Simulation summary

| formula | symmetry | system | theory | remark | hole effective mass (harmonic mean over directions) [m_e] |
|---|---|---|---|---|---|
| LaYSc2O6 | P-6m2 | 2 + 2 superlattice | GGA-PBE | - | 2.024 |
| SnHfO₄ | Cmmm, orthorhombic | - | mBJ | - | 1.998 |
| CeHfO₄ | P4/mmm, tetragonal | SL with (m, n) = (1, 1) | GGA-PBEsol | doubtful | 1.335 |
| ordered Al₀.₅Ga₀.₅As | P3m1, trigonal | SL with (m, n) = (3, 3) | GGA-PBEsol | - | 0.167 |
| InAlP2 | P-4m2 | - | r²SCAN | - | 0.271 |
| NaBiTe₂ | I4₁/amd, tetragonal | - | AM05 | doubtful | 0.675 |
| LaScAl₂O₆ | P4/mmm, tetragonal | SL with (m, n) = (2, 2) | GGA-PBEsol | - | 1.813 |
| Ga2AlBP4 | Pm | - | r²SCAN | - | 0.320 |